When Co3CuGe4 (space group Pm, no. 6) is calculated with DFT-PBEsol, the compression modulus is 158 GPa. We ran DFT-r2SCAN on Fe2TaAl (space group P4/mmm, no. 123) and found that its compression modulus is 238 GPa. When Nd5NSe4 (space group C2/m, no. 12) is calculated with DFT-r2SCAN, the compression modulus is 78 GPa. When Pt3In5 (space group P4/nmm, no. 129) is calculated with DFT-r2SCAN, the compression modulus is 114 GPa.